Computed values

Li2Sc2NiPdPb2 (P-4m2) was studied in r2SCAN shifted to the HSE06 gap, where its calculated energy difference ΔE (absorption onset minus band gap) equals 0.52 eV, its direct optical absorption onset E_onset at 10 μm⁻¹ equals 1.05 eV, its direct absorption coefficient at 589 nm equals 53 per μm and its photovoltaic efficiency limit of a 0.5 μm film from direct optical transitions equals 4.8 %.
MgV4O20P4 (No. 2) was studied in r2SCAN+U shifted to the HSE06 gap, where its calculated energy difference ΔE (absorption onset minus band gap) equals 0.02 eV, its direct optical absorption onset E_onset at 10 μm⁻¹ equals 1.77 eV and its photovoltaic efficiency limit of a 0.5 μm film from direct optical transitions equals 26.7 %.
rubidium promethium hafnium selenide (Rb2Pm2HfSe6) (No. 12) was studied in r2SCAN+rVV10 shifted to the HSE06 gap (remark: 4f levels left out), where its calculated energy difference ΔE (absorption onset minus band gap) equals 0.69 eV, its direct optical absorption onset E_onset at 10 μm⁻¹ equals 3.20 eV, its direct absorption coefficient at 589 nm equals 0.00 per μm and its photovoltaic efficiency limit of a 0.5 μm film from direct optical transitions equals 3.2 %.
ZnSr2SbP (No. 11) was studied in r2SCAN+rVV10 shifted to the HSE06 gap, where its calculated energy difference ΔE (absorption onset minus band gap) equals 0.77 eV, its direct optical absorption onset E_onset at 10 μm⁻¹ equals 2.09 eV, its direct absorption coefficient at 589 nm equals 11 per μm and its photovoltaic efficiency limit of a 0.5 μm film from direct optical transitions equals 14.3 %.
chromium niobium vanadium oxide (CrNbVO6) (No. 102) was studied in r2SCAN+U shifted to the HSE06 gap, where its calculated energy difference ΔE (absorption onset minus band gap) equals 0.25 eV, its direct optical absorption onset E_onset at 10 μm⁻¹ equals 2.73 eV, its direct absorption coefficient at 589 nm equals 0.00 per μm and its photovoltaic efficiency limit of a 0.5 μm film from direct optical transitions equals 11.8 %.
Ba4AsTe2Cl (No. 10) was studied in r2SCAN+rVV10 shifted to the HSE06 gap, where its calculated energy difference ΔE (absorption onset minus band gap) equals 0.09 eV, its direct optical absorption onset E_onset at 10 μm⁻¹ equals 2.38 eV, its direct absorption coefficient at 589 nm equals 7.5 per μm and its photovoltaic efficiency limit of a 0.5 μm film from direct optical transitions equals 29.5 %.
Within r2SCAN shifted to the HSE06 gap, ordered Na1.5Li0.5BiO3 (No. 12) is found to have a calculated energy difference ΔE (absorption onset minus band gap) of 0.04 eV, a direct optical absorption onset E_onset at 10 μm⁻¹ of 0.92 eV, a direct absorption coefficient at 589 nm of 0.077 per μm and a photovoltaic efficiency limit of a 0.5 μm film from direct optical transitions of 18.6 %.
cesium yttrium indium selenide (CsY2InSe4) (No. 187) was studied in r2SCAN+rVV10 shifted to the HSE06 gap, where its calculated energy difference ΔE (absorption onset minus band gap) equals 0.81 eV, its direct optical absorption onset E_onset at 10 μm⁻¹ equals 3.13 eV, its direct absorption coefficient at 589 nm equals 0.00 per μm and its photovoltaic efficiency limit of a 0.5 μm film from direct optical transitions equals 6.3 %.
AlCaSiH (No. 156) was studied in r2SCAN shifted to the HSE06 gap, where its calculated energy difference ΔE (absorption onset minus band gap) equals 0.80 eV, its direct optical absorption onset E_onset at 10 μm⁻¹ equals 2.10 eV, its direct absorption coefficient at 589 nm equals 10 per μm and its photovoltaic efficiency limit of a 0.5 μm film from direct optical transitions equals 12.0 %.
Within r2SCAN+rVV10 shifted to the HSE06 gap, C19H12N2O2S (P-1) is found to have a calculated energy difference ΔE (absorption onset minus band gap) of 0.01 eV, a direct optical absorption onset E_onset at 10 μm⁻¹ of 2.44 eV, a direct absorption coefficient at 589 nm of 0.00 per μm and a photovoltaic efficiency limit of a 0.5 μm film from direct optical transitions of 13.8 %.
Na2AgPaS4 (P2/m) was studied in r2SCAN shifted to the HSE06 gap, where its calculated energy difference ΔE (absorption onset minus band gap) equals 0.21 eV, its direct optical absorption onset E_onset at 10 μm⁻¹ equals 2.34 eV, its direct absorption coefficient at 589 nm equals 6.4 per μm and its photovoltaic efficiency limit of a 0.5 μm film from direct optical transitions equals 23.0 %.
Within r2SCAN shifted to the HSE06 gap, Zr2Pd2GaBi intermetallic (No. 122) is found to have a calculated energy difference ΔE (absorption onset minus band gap) of 0.35 eV, a direct optical absorption onset E_onset at 10 μm⁻¹ of 1.45 eV, a direct absorption coefficient at 589 nm of 45 per μm and a photovoltaic efficiency limit of a 0.5 μm film from direct optical transitions of 16.5 %.
2H-vanadium(IV) sulfide was studied in r2SCAN+rVV10 shifted to the HSE06 gap, where its calculated energy difference ΔE (absorption onset minus band gap) equals 0.22 eV, its direct optical absorption onset E_onset at 10 μm⁻¹ equals 1.47 eV, its direct absorption coefficient at 589 nm equals 26 per μm and its photovoltaic efficiency limit of a 0.5 μm film from direct optical transitions equals 20.3 %.
Within r2SCAN shifted to the HSE06 gap, Ag6SeS2 (C2/m) is found to have a calculated energy difference ΔE (absorption onset minus band gap) of 0.37 eV, a direct optical absorption onset E_onset at 10 μm⁻¹ of 1.79 eV, a direct absorption coefficient at 589 nm of 17 per μm and a photovoltaic efficiency limit of a 0.5 μm film from direct optical transitions of 17.3 %.
thallium(I) orthoborate (No. 176) was studied in r2SCAN shifted to the HSE06 gap, where its calculated energy difference ΔE (absorption onset minus band gap) equals 0.34 eV, its direct optical absorption onset E_onset at 10 μm⁻¹ equals 3.33 eV, its direct absorption coefficient at 589 nm equals 0.00 per μm and its photovoltaic efficiency limit of a 0.5 μm film from direct optical transitions equals 11.6 %.
LaCoN3 (C2/m) was studied in r2SCAN shifted to the HSE06 gap, where its calculated energy difference ΔE (absorption onset minus band gap) equals 0.49 eV, its direct optical absorption onset E_onset at 10 μm⁻¹ equals 1.93 eV and its photovoltaic efficiency limit of a 0.5 μm film from direct optical transitions equals 17.9 %.
potassium copper uranium selenide (K2Cu2USe4) (No. 12) was studied in r2SCAN+rVV10 shifted to the HSE06 gap, where its calculated energy difference ΔE (absorption onset minus band gap) equals 0.29 eV, its direct optical absorption onset E_onset at 10 μm⁻¹ equals 2.38 eV, its direct absorption coefficient at 589 nm equals 3.0 per μm and its photovoltaic efficiency limit of a 0.5 μm film from direct optical transitions equals 20.6 %.
V5La4Si4O22 (No. 2) was studied in r2SCAN+U shifted to the HSE06 gap, where its calculated energy difference ΔE (absorption onset minus band gap) equals 0.05 eV, its direct optical absorption onset E_onset at 10 μm⁻¹ equals 1.36 eV, its direct absorption coefficient at 589 nm equals 11 per μm and its photovoltaic efficiency limit of a 0.5 μm film from direct optical transitions equals 31.3 %.
Gd2H4Se (No. 166) was studied in r2SCAN shifted to the HSE06 gap, where its calculated energy difference ΔE (absorption onset minus band gap) equals 0.45 eV, its direct optical absorption onset E_onset at 10 μm⁻¹ equals 2.88 eV, its direct absorption coefficient at 589 nm equals 0.00 per μm and its photovoltaic efficiency limit of a 0.5 μm film from direct optical transitions equals 9.6 %.
CdP2 (Pna21) was studied in r2SCAN shifted to the HSE06 gap, where its calculated energy difference ΔE (absorption onset minus band gap) equals 0.37 eV, its direct optical absorption onset E_onset at 10 μm⁻¹ equals 2.68 eV, its direct absorption coefficient at 589 nm equals 0.00 per μm and its photovoltaic efficiency limit of a 0.5 μm film from direct optical transitions equals 10.8 %.
Within r2SCAN shifted to the HSE06 gap, CuZn2InSe4 (I-42m) is found to have a calculated energy difference ΔE (absorption onset minus band gap) of 0.03 eV, a direct optical absorption onset E_onset at 10 μm⁻¹ of 2.73 eV, a direct absorption coefficient at 589 nm of 5.7 per μm and a photovoltaic efficiency limit of a 0.5 μm film from direct optical transitions of 31.1 %.
Within r2SCAN+rVV10 shifted to the HSE06 gap, rubidium cerium plutonium telluride (Rb3CePu2Te6) (No. 12) is found to have a calculated energy difference ΔE (absorption onset minus band gap) of 0.60 eV, a direct optical absorption onset E_onset at 10 μm⁻¹ of 3.29 eV, a direct absorption coefficient at 589 nm of 0.00 per μm and a photovoltaic efficiency limit of a 0.5 μm film from direct optical transitions of 7.9 %.
YbReSi2O7 (C2) was studied in r2SCAN shifted to the HSE06 gap, where its calculated energy difference ΔE (absorption onset minus band gap) equals 0.04 eV, its direct optical absorption onset E_onset at 10 μm⁻¹ equals 0.87 eV, its direct absorption coefficient at 589 nm equals 1.4 per μm and its photovoltaic efficiency limit of a 0.5 μm film from direct optical transitions equals 22.1 %.
sodium lead lanthanum selenide (NaPb2LaSe4) (No. 10) was studied in r2SCAN+rVV10 shifted to the HSE06 gap, where its calculated energy difference ΔE (absorption onset minus band gap) equals 0.61 eV, its direct optical absorption onset E_onset at 10 μm⁻¹ equals 3.00 eV, its direct absorption coefficient at 589 nm equals 0.26 per μm and its photovoltaic efficiency limit of a 0.5 μm film from direct optical transitions equals 12.7 %.
Within r2SCAN+rVV10 shifted to the HSE06 gap, C22H30N4O2 (P-1) is found to have a calculated energy difference ΔE (absorption onset minus band gap) of 0.01 eV, a direct optical absorption onset E_onset at 10 μm⁻¹ of 2.45 eV, a direct absorption coefficient at 589 nm of 0.00 per μm and a photovoltaic efficiency limit of a 0.5 μm film from direct optical transitions of 13.0 %.
Within r2SCAN+rVV10 shifted to the HSE06 gap, calcium bismuth phosphide (Ca3BiP) (No. 11) is found to have a calculated energy difference ΔE (absorption onset minus band gap) of 0.46 eV, a direct optical absorption onset E_onset at 10 μm⁻¹ of 1.97 eV, a direct absorption coefficient at 589 nm of 15 per μm and a photovoltaic efficiency limit of a 0.5 μm film from direct optical transitions of 19.2 %.
cadmium(II) telluride (No. 87) was studied in r2SCAN+rVV10 shifted to the HSE06 gap, where its calculated energy difference ΔE (absorption onset minus band gap) equals 0.16 eV, its direct optical absorption onset E_onset at 10 μm⁻¹ equals 2.79 eV, its direct absorption coefficient at 589 nm equals 2.8 per μm and its photovoltaic efficiency limit of a 0.5 μm film from direct optical transitions equals 24.6 %.
La6FeBr10 (P41) was studied in r2SCAN+rVV10 shifted to the HSE06 gap, where its calculated energy difference ΔE (absorption onset minus band gap) equals 0.07 eV, its direct optical absorption onset E_onset at 10 μm⁻¹ equals 1.90 eV, its direct absorption coefficient at 589 nm equals 11 per μm and its photovoltaic efficiency limit of a 0.5 μm film from direct optical transitions equals 31.2 %.
MgSbSe2Br (No. 12) was studied in r2SCAN+rVV10 shifted to the HSE06 gap, where its calculated energy difference ΔE (absorption onset minus band gap) equals 0.14 eV, its direct optical absorption onset E_onset at 10 μm⁻¹ equals 2.82 eV, its direct absorption coefficient at 589 nm equals 0.00 per μm and its photovoltaic efficiency limit of a 0.5 μm film from direct optical transitions equals 13.6 %.
Within r2SCAN+rVV10 shifted to the HSE06 gap, ZrTe2S6 (No. 12) is found to have a calculated energy difference ΔE (absorption onset minus band gap) of 0.11 eV, a direct optical absorption onset E_onset at 10 μm⁻¹ of 1.96 eV, a direct absorption coefficient at 589 nm of 23 per μm and a photovoltaic efficiency limit of a 0.5 μm film from direct optical transitions of 28.6 %.
PuNa3Sb2Se6 (No. 12) was studied in r2SCAN+rVV10 shifted to the HSE06 gap, where its calculated energy difference ΔE (absorption onset minus band gap) equals 0.35 eV, its direct optical absorption onset E_onset at 10 μm⁻¹ equals 3.06 eV, its direct absorption coefficient at 589 nm equals 0.00 per μm and its photovoltaic efficiency limit of a 0.5 μm film from direct optical transitions equals 11.4 %.
rubidium calcium arsenide (RbCaAs) (No. 129) was studied in r2SCAN+rVV10 shifted to the HSE06 gap, where its calculated energy difference ΔE (absorption onset minus band gap) equals 0.31 eV, its direct optical absorption onset E_onset at 10 μm⁻¹ equals 2.78 eV, its direct absorption coefficient at 589 nm equals 0.00 per μm and its photovoltaic efficiency limit of a 0.5 μm film from direct optical transitions equals 12.0 %.